Computed values

r2SCAN meta-GGA run on Sc2TaNb20S40 (No. 2) finished: average volume per atom = 19.6 Å³/atom
r2SCAN meta-GGA run on NaCuSnTeSe (No. 62), (100) surface plane finished: surface energy = 0.20 J/m²
r2SCAN meta-GGA run on Y5Ni2 (C2/c), (312) surface, no spin finished: vacuum work function = 3.08 eV
r2SCAN meta-GGA run on Co2HgAs2 (No. 139) finished: magnetization M = 0.00 μ_B/atom